[r2SCAN+rVV10] AuSn4As3 (space group R3m): imaginary part of the dielectric constant due to interband transitions at 0.5 eV = 11, imaginary part of the dielectric constant due to interband transitions at 0.75 eV = 9.4, imaginary part of the dielectric constant due to interband transitions at 1 eV = 20, imaginary part of the dielectric constant due to interband transitions at 1.25 eV = 18, imaginary part of the dielectric constant due to interband transitions at 1.5 eV = 11, imaginary part of the dielectric constant due to interband transitions at 2 eV = 12
[r2SCAN] Mg3Ag4Zn (space group I4/mmm): imaginary part of the dielectric constant due to interband transitions at 0.5 eV = 52, imaginary part of the dielectric constant due to interband transitions at 0.75 eV = 21, imaginary part of the dielectric constant due to interband transitions at 1 eV = 7.4, imaginary part of the dielectric constant due to interband transitions at 1.25 eV = 3.8, imaginary part of the dielectric constant due to interband transitions at 1.5 eV = 3.7, imaginary part of the dielectric constant due to interband transitions at 2 eV = 11
[r2SCAN] Y2NiRh2Si3 (space group Amm2): imaginary part of the dielectric constant due to interband transitions at 0.5 eV = 58, imaginary part of the dielectric constant due to interband transitions at 0.75 eV = 37, imaginary part of the dielectric constant due to interband transitions at 1 eV = 32, imaginary part of the dielectric constant due to interband transitions at 1.25 eV = 26, imaginary part of the dielectric constant due to interband transitions at 1.5 eV = 19, imaginary part of the dielectric constant due to interband transitions at 2 eV = 15
[r2SCAN] La3Al4Ge2 (space group C2/m): imaginary part of the dielectric constant due to interband transitions at 0.5 eV = 14, imaginary part of the dielectric constant due to interband transitions at 0.75 eV = 20, imaginary part of the dielectric constant due to interband transitions at 1 eV = 27, imaginary part of the dielectric constant due to interband transitions at 1.25 eV = 31, imaginary part of the dielectric constant due to interband transitions at 1.5 eV = 30, imaginary part of the dielectric constant due to interband transitions at 2 eV = 16